Within AMSET without the carriers' screening of phonons (r2SCAN's bands fitted to HSE06's, with spin-orbit coupling), Ga2SiTe (space group I-42d) is found to have an AMSET-calculated electron mobility μe at 300 K of 249 cm² V⁻¹ s⁻¹, a peak n-type thermoelectric power factor S²σ at 300 K from AMSET of 57.9 μW/(cm K²), a thermoelectric power from AMSET for 10¹⁹ electrons/cm³ at 300 K of -340 μV K⁻¹, a peak dimensionless figure of merit for electron carriers at 300 K with an assumed phonon thermal conductivity κph of 0.85, a μe (AMSET, 300 K, second-best axis) of 311 cm² V⁻¹ s⁻¹ and a Fröhlich scattering rate for electrons in the pristine material at 300 K of 15.3 per ps.
CaCuSF (space group P4/nmm) (temperature: 300, bands: hse06, carriers: electrons, doping: 19) was studied in AMSET (r2SCAN's bands fitted to HSE06's, without spin-orbit coupling), where its AMSET-calculated electron mobility μe at 300 K equals 61 cm² V⁻¹ s⁻¹, its μe (AMSET, 300 K, second-best axis) equals 69 cm² V⁻¹ s⁻¹, its polar optical phonon (POP) fraction of intrinsic electron scattering at 300 K equals 99 %, its Fröhlich scattering rate for electrons in the pristine material at 300 K equals 75.5 per ps, its electron drift mobility μ computed using AMSET at a carrier density of 10¹⁹ cm⁻³ and 300 K equals 84 cm² V⁻¹ s⁻¹ and its electrical conductivity at an electron concentration of 10¹⁹ cm⁻³ and 300 K (AMSET) equals 134 S/cm.
Within AMSET without the carriers' screening of phonons (r2SCAN's bands fitted to HSE06's, with spin-orbit coupling), SiSe (space group Pnma) is found to have an AMSET-calculated electron mobility μe at 300 K of 287 cm² V⁻¹ s⁻¹, a peak n-type thermoelectric power factor S²σ at 300 K from AMSET of 20.3 μW/(cm K²), a thermoelectric power from AMSET for 10¹⁹ electrons/cm³ at 300 K of -253 μV K⁻¹, a peak dimensionless figure of merit for electron carriers at 300 K with an assumed phonon thermal conductivity κph of 0.47, a μe (AMSET, 300 K, second-best axis) of 317 cm² V⁻¹ s⁻¹ and a Fröhlich scattering rate for electrons in the pristine material at 300 K of 14.8 per ps.
Ta2Te9 (space group P-1) was studied in AMSET without the carriers' screening of phonons (r2SCAN's bands fitted to HSE06's, with spin-orbit coupling), where its AMSET-calculated electron mobility μe at 300 K equals 29 cm² V⁻¹ s⁻¹, its peak n-type thermoelectric power factor S²σ at 300 K from AMSET equals 13.3 μW/(cm K²), its thermoelectric power from AMSET for 10¹⁹ electrons/cm³ at 300 K equals -400 μV K⁻¹, its peak dimensionless figure of merit for electron carriers at 300 K with an assumed phonon thermal conductivity κph equals 0.33, its μe (AMSET, 300 K, second-best axis) equals 16 cm² V⁻¹ s⁻¹ and its Fröhlich scattering rate for electrons in the pristine material at 300 K equals 43.2 per ps.
Within AMSET in r2SCAN, CuZn2AlS4 (space group I-42m) (temperature: 300, carriers: electrons, doping: 19) is found to have an AMSET-calculated electron mobility μe at 300 K of 303 cm² V⁻¹ s⁻¹, a thermoelectric power from AMSET for 10¹⁹ electrons/cm³ at 300 K of -134 μV K⁻¹ and a peak n-type thermoelectric power factor S²σ at 300 K from AMSET of 5.6 μW/(cm K²).
Within AMSET without the carriers' screening of phonons (r2SCAN's bands fitted to HSE06's, with spin-orbit coupling), Cd4TeS3 (space group I-42m) (temperature: 300, bands: hse06, carriers: electrons, doping: 19) is found to have an AMSET-calculated electron mobility μe at 300 K of 315 cm² V⁻¹ s⁻¹, a μe (AMSET, 300 K, second-best axis) of 298 cm² V⁻¹ s⁻¹, a polar optical phonon (POP) fraction of intrinsic electron scattering at 300 K of 93 %, a Fröhlich scattering rate for electrons in the pristine material at 300 K of 33.3 per ps, an electron drift mobility μ computed using AMSET at a carrier density of 10¹⁹ cm⁻³ and 300 K of 159 cm² V⁻¹ s⁻¹ and an electrical conductivity at an electron concentration of 10¹⁹ cm⁻³ and 300 K (AMSET) of 255 S/cm.
monoclinic Cu2GeS3 (space group Cc) was studied in AMSET without the carriers' screening of phonons (r2SCAN's bands fitted to HSE06's, with spin-orbit coupling), where its AMSET-calculated electron mobility μe at 300 K equals 906 cm² V⁻¹ s⁻¹, its peak n-type thermoelectric power factor S²σ at 300 K from AMSET equals 7.4 μW/(cm K²), its thermoelectric power from AMSET for 10¹⁹ electrons/cm³ at 300 K equals -125 μV K⁻¹, its peak dimensionless figure of merit for electron carriers at 300 K with an assumed phonon thermal conductivity κph equals 0.20, its μe (AMSET, 300 K, second-best axis) equals 826 cm² V⁻¹ s⁻¹ and its Fröhlich scattering rate for electrons in the pristine material at 300 K equals 7.7 per ps. As measured, Cu2GeS3 (tetragonal) has an electron mobility of 360 cm²/(V s) (298 K).
Within AMSET (r2SCAN's bands fitted to HSE06's, with spin-orbit coupling), CdAlBiTe (space group R3m) is found to have an AMSET-calculated electron mobility μe at 300 K of 25151 cm² V⁻¹ s⁻¹, a μe (AMSET, 300 K, second-best axis) of 32523 cm² V⁻¹ s⁻¹, a Fröhlich scattering rate for electrons in the pristine material at 300 K of 2.4 per ps and a polar optical phonon (POP) fraction of intrinsic electron scattering at 300 K of 94 %.
Mg2SnGeN4 (space group Pc) (temperature: 300, bands: hse06, carriers: electrons, doping: 19) was studied in AMSET without the carriers' screening of phonons (r2SCAN's bands fitted to HSE06's, with spin-orbit coupling), where its AMSET-calculated electron mobility μe at 300 K equals 660 cm² V⁻¹ s⁻¹, its μe (AMSET, 300 K, second-best axis) equals 661 cm² V⁻¹ s⁻¹, its polar optical phonon (POP) fraction of intrinsic electron scattering at 300 K equals 64 %, its Fröhlich scattering rate for electrons in the pristine material at 300 K equals 7.1 per ps, its electron drift mobility μ computed using AMSET at a carrier density of 10¹⁹ cm⁻³ and 300 K equals 167 cm² V⁻¹ s⁻¹ and its electrical conductivity at an electron concentration of 10¹⁹ cm⁻³ and 300 K (AMSET) equals 267 S/cm.
Mg4Te3Se (space group P-43m) (temperature: 300, bands: hse06, carriers: electrons, doping: 19) was studied in AMSET without the carriers' screening of phonons (r2SCAN's bands fitted to HSE06's, with spin-orbit coupling), where its AMSET-calculated electron mobility μe at 300 K equals 194 cm² V⁻¹ s⁻¹, its μe (AMSET, 300 K, second-best axis) equals 194 cm² V⁻¹ s⁻¹, its polar optical phonon (POP) fraction of intrinsic electron scattering at 300 K equals 94 %, its Fröhlich scattering rate for electrons in the pristine material at 300 K equals 37.4 per ps, its electron drift mobility μ computed using AMSET at a carrier density of 10¹⁹ cm⁻³ and 300 K equals 89 cm² V⁻¹ s⁻¹ and its electrical conductivity at an electron concentration of 10¹⁹ cm⁻³ and 300 K (AMSET) equals 143 S/cm.
chalcopyrite LiAlTe2 was studied in AMSET without the carriers' screening of phonons (r2SCAN's bands fitted to HSE06's, with spin-orbit coupling), where its AMSET-calculated electron mobility μe at 300 K equals 128 cm² V⁻¹ s⁻¹, its peak n-type thermoelectric power factor S²σ at 300 K from AMSET equals 9.3 μW/(cm K²), its thermoelectric power from AMSET for 10¹⁹ electrons/cm³ at 300 K equals -232 μV K⁻¹, its peak dimensionless figure of merit for electron carriers at 300 K with an assumed phonon thermal conductivity κph equals 0.21, its μe (AMSET, 300 K, second-best axis) equals 131 cm² V⁻¹ s⁻¹ and its Fröhlich scattering rate for electrons in the pristine material at 300 K equals 31.9 per ps.
BaCdO2 (space group Pnma) (temperature: 300, carriers: electrons, doping: 19) was studied in AMSET in r2SCAN with spin-orbit coupling, where its AMSET-calculated electron mobility μe at 300 K equals 92 cm² V⁻¹ s⁻¹, its thermoelectric power from AMSET for 10¹⁹ electrons/cm³ at 300 K equals -134 μV K⁻¹ and its peak n-type thermoelectric power factor S²σ at 300 K from AMSET equals 3.4 μW/(cm K²).
Mg4GeSi (space group R-3m) (temperature: 300, bands: hse06, carriers: electrons, doping: 19) was studied in AMSET (r2SCAN's bands fitted to HSE06's, with spin-orbit coupling), where its AMSET-calculated electron mobility μe at 300 K equals 411 cm² V⁻¹ s⁻¹, its μe (AMSET, 300 K, second-best axis) equals 410 cm² V⁻¹ s⁻¹, its polar optical phonon (POP) fraction of intrinsic electron scattering at 300 K equals 94 %, its Fröhlich scattering rate for electrons in the pristine material at 300 K equals 15.4 per ps, its electron drift mobility μ computed using AMSET at a carrier density of 10¹⁹ cm⁻³ and 300 K equals 347 cm² V⁻¹ s⁻¹ and its electrical conductivity at an electron concentration of 10¹⁹ cm⁻³ and 300 K (AMSET) equals 556 S/cm.
Within AMSET in r2SCAN, perovskite NdGaO3 (temperature: 300, carriers: electrons, doping: 19) is found to have an AMSET-calculated electron mobility μe at 300 K of 85 cm² V⁻¹ s⁻¹, a thermoelectric power from AMSET for 10¹⁹ electrons/cm³ at 300 K of -160 μV K⁻¹ and a peak n-type thermoelectric power factor S²σ at 300 K from AMSET of 3.6 μW/(cm K²).
Ag2HgSiSe3S (space group Cm) (temperature: 300, carriers: electrons, doping: 19) was studied in AMSET, without screening, in r2SCAN with spin-orbit coupling, where its AMSET-calculated electron mobility μe at 300 K equals 228 cm² V⁻¹ s⁻¹, its thermoelectric power from AMSET for 10¹⁹ electrons/cm³ at 300 K equals -87 μV K⁻¹ and its peak n-type thermoelectric power factor S²σ at 300 K from AMSET equals 2.0 μW/(cm K²).
Bi2TeS2 (space group R-3m) was studied in AMSET without the carriers' screening of phonons (r2SCAN's bands fitted to HSE06's, with spin-orbit coupling), where its AMSET-calculated electron mobility μe at 300 K equals 352 cm² V⁻¹ s⁻¹, its peak n-type thermoelectric power factor S²σ at 300 K from AMSET equals 3.7 μW/(cm K²), its thermoelectric power from AMSET for 10¹⁹ electrons/cm³ at 300 K equals -103 μV K⁻¹, its peak dimensionless figure of merit for electron carriers at 300 K with an assumed phonon thermal conductivity κph equals 0.10, its μe (AMSET, 300 K, second-best axis) equals 502 cm² V⁻¹ s⁻¹ and its Fröhlich scattering rate for electrons in the pristine material at 300 K equals 36.9 per ps.